When silicon dangling bond with two Si neighbors and one O neighbor, near the interface of a HfO2/SiO2 bilayer on Si(001) (0.6 Å into the Si from interface 1, the upper (001) face of Si against SiO2, total charge 0, reaction: Si-H + HCl → Si-Cl + H2) is calculated with HSE (remark: one path at one site in one model; not checked against measurements), the forward energy barrier is 2.59 eV.

When the gas-phase dissociative ionization e⁻ + SbH2(SH) → SbH2 + SH⁺ + 2 e⁻ is calculated with r2SCAN-D4//ωB97X-D3(BJ) (remark: not checked against measurements), the thermochemical threshold at 0 K is 12.82 eV.

When Ag on W's site in amorphous W36Si14N50 (mean over sites) is calculated with PBEsol on r2SCAN geometries (remark: not checked against measurements; a learned potential made the glass; some hops end in hardly any well; some hops differ from the host atom's; only 1 site gave a value; sites were chosen for an easy hop of the host's atom), the excess activation energy of vacancy-mediated hopping over W's own (hop barrier difference less vacancy binding) is -1.26 eV.

When AlCl3/NiO(100), clean surface (molecular adsorbate, areal density 0.73 nm⁻²) is calculated with HSE06-D3//r2SCAN+rVV10 (remark: not checked against measurements; no Hubbard U; counts from the monomer, though the vapour can be largely dimers), the ΔE_ads (negative means binding) is -3.18 eV.

When the band of the O-H stretch of hydrogen-bonded OH bonded to In and Si (one mode per cell) at the reacting site after the step O-H* + InMe3 → O-InMe2* + CH4 on α-cristobalite SiO2(101) surface with 4.9 single silanol groups per nm² (computational cell 1.6 nm² in area) is calculated with rev-vdW-DF2 (remark: not checked against measurements; the product may have lower forms), the IR intensity per cell with the field normal to the surface is 1.6 km/mol.

We ran ωB97M-V//ωB97X-D3(BJ) on the gas-phase dissociative ionization e⁻ + CuCp(NH3) → Cu(NH3)⁺ + Cp + 2 e⁻ (remark: not checked against measurements) and found that its thermochemical threshold at 0 K is 8.95 eV.

When gaseous GeH2(PMe3) (name: dihydrido(trimethylphosphine)germanium) is calculated with r2SCAN-D4//ωB97X-D3(BJ) (remark: not checked against measurements), the ionisation energy (vertical) is 7.49 eV and the first adiabatic ionization energy is 6.74 eV.

When Si(CH3)3(OC(CH3)(CHC(CH3)(O))) on Ru(0001) is calculated with r2SCAN+rVV10//rev-vdW-DF2 (remark: the same calculation in rev-vdW-DF2 missed its lab check), the binding energy to the surface (negative if bound) is -3.04 eV and the reaction energy of formation from gaseous CH4, H2O, SiH4 and H2 is 3.40 eV.

We ran RPBE//rev-vdW-DF2 on AlH(CH3)2Cl(ads) → AlH(CH3)Cl(ads) + CH3(ads) on Al3Ti(110) with Al termination (remark: the saddle is mainly another motion than the bond's breaking) and found that its reaction barrier measured from the adsorbed reactant is 0.27 eV.

We ran a mean-field microkinetic model on rev-vdW-DF2 (worse than guessing on published processes) on thermal atomic layer deposition of MoSi2 from MoBr4, followed by SiCl4 and then H2, on the Si-terminated (112) surface of tetragonal MoSi2 (doses: 10 Pa for 2 s then 100 Pa for 10 s then 100 Pa for 10 s, with 5 s purges) (remark: this model missed its lab check; growth from the precursor alone may be false; some by-products' volatility is assumed; no growth of MoSi2; that may be false, as this functional puts deposition too far uphill; not yet steady) and found that its net GPC (Mo, 200 °C) is 0.015 atoms/nm², its net GPC (Si, 200 °C) is -0.013 atoms/nm², its net GPC (Mo, 300 °C) is 0.13 atoms/nm² and its net GPC (Si, 300 °C) is 0.00 atoms/nm².

We ran r2SCAN+rVV10 on wurtzite AlN with Si on 18.8% of the cation sites and compensating vacancies on 6.25% of the cation sites (stress-free, one quasi-random Al36Si9N48 cell) and found that its cell volume per cation is 20.23 Å3, its lattice parameter ratio c/a is 1.607 and its average internal parameter u is 0.3827.

We ran PBEsol ΔSCF on r2SCAN+rVV10 geometries on an O atom (bonded to H and C, and to Co of the surface) of intact adsorbed MeOH on clean Co(0001) (adsorbed at an areal density of 1.19/nm²) and found that its O 1s BE (vs. E_F, one-point calibration to experiment) is 533.12 eV.